According to mBEEF, Ge_Ga in Ga2AuLa [R-3m] (1 out of 16) (remark: doubtful: it includes the strain energy of another functional's geometry) has a substitution energy of 0.02 eV.
At the DFT-LDA level, Ag3CuCs4O4 [Fmm2] shows an average electron effective mass of 0.39 m0.
At the r²SCAN level, the (110) surface plane of Ni4Ru [I4/m] (11.9-Å-thick slab) shows a mean distance to the closest neighbouring atom of 2.435 Å, a distance between the top and bottom atomic planes of the slab of 10.84 Å and a shortest nearest-neighbor distance of 2.386 Å.
At the mBEEF level, the (001) surface plane of ZnAu8Hf2 [Immm] (6.3-Å-thick slab) (remark: doubtful) shows an electron work function of 4.62 eV.
At the AM05 level, a neutral C interstitial in Nb2VSi2 [P4/mbm] (30-atom cell, from the pure elements) (remark: doubtful: it includes the strain energy of another functional's geometry) shows a ΔE_f of -0.02 eV.
According to HSE, Pb2CaO2Cl2 [C2/m] (remark: doubtful) has a hole effective mass (harmonic mean over directions) of 2.904 m0.
According to r2SCANh, In8Sr4O15N [Pm] has a calculated widest band gap in the vicinity of the Fermi level of 2.162 eV, a calculated E_LUMO − E_HOMO of 2.162 eV and a highest spin moment of any atom of 0.769 μB.
At the rev-vdW-DF2 level, a slab cut parallel to the (100) plane of RuTi2Si2 (slab thickness of about 9 Å, indexed in the ordered cell, Ti atoms nearest the surface replaced with Hf) shows an electron work function of 4.24 eV.
According to HSE, V substituting for Ge in Ge2As2Te5 [P-3m1] (1 in 8) (remark: doubtful: it includes the strain energy of another functional's geometry) has a substitution energy of -1.74 eV.
According to r²SCAN, Va_Mo⁰ (next to 6 S) in Mo3NbS7Se [Cm] (24-atom simulation cell) (remark: doubtful: the cell, or its vacuum, may be too small for this result) has an average DOS within approximately ±0.4 eV of the Fermi level of 0.141 states/eV per atom.
According to PET-MAD-S 1.6 (machine-learned potential), BiAg2SbSe4 [Imma] has a lowest optical phonon frequency at Γ (imaginary shown as negative) of 31.33 cm^-1.
At the TM level, the (10-11) surface plane of Sn12CuAu6 [R-3] (7.7-Å-thick slab) shows an average DOS within approximately ±0.2 eV of the Fermi level of 0.413 states/eV per atom.
At the r2SCAN+D3(BJ) level, InTi3N [Pm-3m] shows a calculated E_LUMO − E_HOMO of 0.000 eV.
At the HSE12+SOC level, a slab cut parallel to the (100) plane of ZnSr2PAs (approximately 14 Å thick, indexed in the unit cell of the ordered structure) shows an ionisation energy of 3.57 eV.
According to GGA-PBEsol, the (10-11) surface plane of Ag8LaTe6 [R-3] (12.6-Å-thick slab) has a mean distance to the closest neighbouring atom of 2.764 Å, a distance between the top and bottom atomic planes of the slab of 12.32 Å and a shortest nearest-neighbor distance of 2.658 Å.
At the HSE level, the (11-20) surface plane of AgNa4I5 [R-3m] (4.5-Å-thick slab) shows a calculated direct gap E_g,dir of 3.882 eV.